strontium orthogermanate (Sr<sub>2</sub>GeO<sub>4</sub>) (No. 14), In substituting for Ge (InGe), 1/4 substitution by PBEsol+D3(BJ) -> total magnetic moment per cell 0.999 μ_B, largest atomic spin magnetic moment 0.443 μ_B
beta-tellurium(VI) oxide(10-10), 7.2 Å thin film by LDA -> valence band maximum below the vacuum level 8.53 eV
Pd<sub>3</sub>Cu<sub>3</sub>Sn<sub>2</sub> (No. 25), neutral antisite Cu on the Pd sublattice (CuPd) (site 2 of 2), calculated in a cell of 32 atoms by r2SCAN+SOC -> density of states N(E) averaged over approximately E<sub>F</sub> ± 0.4 eV 0.341 states/eV per atom
MoPt<sub>2</sub>SiGe<sub>2</sub> (No. 26), neutral Ge monovacancy (VGe) (next to 2 Ge, 1 Mo and 5 Pt), 24-atom host supercell, chemical potentials taken from the elemental phases by optB88-vdW (remark: doubtful: it includes the strain energy of another functional's geometry) -> E<sub>f</sub> 1.55 eV
TlHBr<sub>2</sub> (No. 140) by r²SCAN -> formation energy -0.73 eV per atom
Y<sub>5</sub>S<sub>7</sub> (No. 12), Se substituting for S (SeS) (site 2 of 4), 1/21 substitution by r²SCAN -> energy of substitution 0.55 eV
Ag<sub>2</sub>CdGeSe<sub>3</sub>Te (No. 38) by PET-OMAD-S (machine-learned potential) -> Debye temperature from elastic wave velocities 158.7 K
MgNiO<sub>3</sub>(100) (No. 62), 5.1 Å thin film by HSEsol (remark: doubtful: this k-mesh is coarse for a metal) -> valence band maximum below the vacuum level 7.27 eV
Cr3Co (Cmcm), (001) surface, 4.0 Å film by GGA-PBEsol (remark: doubtful) -> electron work function 4.85 eV
TaRuCu<sub>2</sub>(100) (No. 139), 9.1 Å thin film by LDA -> density of states N(E) averaged over approximately E<sub>F</sub> ± 0.2 eV 0.588 states/eV per atom
Na2UO4 (Pbam), N substituting for O (5-fold site), 12.5% N by GGA-PBEsol -> length of lattice vector a 5.721 Å, unit-cell edge length b 9.708 Å, unit-cell edge length c 3.502 Å, average distance from the dopant site to its nearest neighbor 1.851 Å, volume change per atom 0.339 %
Zr<sub>3</sub>InC (No. 63), Ga substituting for In (GaIn), 1/6 substitution by r2SCAN-L -> density of states N(E) averaged over approximately E<sub>F</sub> ± 0.4 eV 0.646 states/eV per atom
Al<sub>2</sub>Ga<sub>4</sub>N<sub>2</sub>P<sub>3</sub>As (No. 1) by GGA-PBEsol -> cell volume per atom 17.1 A^3/atom
Ca<sub>8</sub>PN<sub>4</sub> (No. 216), C substituting for N (CN), 6.25% C substitution by r²SCAN -> length of lattice vector a 10.58 Å, average bond length at the dopant site (6 nearest neighbors) 2.531 Å, volume change per atom 0.875 %
Sr<sub>2</sub>Ni<sub>3</sub>, (100)-oriented film, with a thickness of about 8 Å by SOGGA -> electron work function 2.78 eV
MnFe<sub>6</sub>Al<sub>5</sub>(010) (No. 65), 12.0 Å thin film by GGA-PBEsol -> specific surface energy 2.33 J/m2
YFeC (No. 131), neutral Y monovacancy (VY), 24-atom host supercell, chemical potentials taken from the elemental phases by TM (remark: doubtful: it includes the strain energy of another functional's geometry) -> E<sub>f</sub> 6.40 eV
HP2-silicon(IV) sulfide, Co substituting for Si (CoSi) (site 3 of 3), 1/12 substitution by LDA -> total magnetic moment per cell 1.015 μ_B, largest atomic spin magnetic moment 0.754 μ_B
Y<sub>2</sub>FeZnC (No. 123), Cu substituting for Fe (CuFe), 1/6 substitution by r²SCAN -> density of states N(E) averaged over approximately E<sub>F</sub> ± 0.4 eV 0.498 states/eV per atom
Cs<sub>2</sub>K<sub>2</sub>OsO<sub>4</sub>(010) (No. 12), 12.8 Å thin film by GGA-PBEsol -> largest atomic spin magnetic moment 0.903 μ_B
caesium hexafluoroplatinate(IV) (Cs<sub>2</sub>PtF<sub>6</sub>) (No. 225), (110) facet, 6.3 Å thin film by vdW-DF-C09 -> valence band maximum below the vacuum level 6.43 eV
Ba<sub>2</sub>SrO<sub>3</sub> (No. 71) by r²SCAN -> length of lattice vector a 3.813 Å, unit-cell edge length b 5.417 Å, unit-cell edge length c 11.56 Å
MgY2Ag (Fm-3m), neutral Ag vacancy, 32-atom cell, from the pure elements by GGA-PBEsol -> E<sub>f</sub> 1.93 eV
LaRhAl<sub>4</sub>Si<sub>2</sub> (No. 123), Zn substituting for Al (ZnAl), 1/16 substitution by GGA-PBEsol -> density of states N(E) averaged over approximately E<sub>F</sub> ± 0.4 eV 0.322 states/eV per atom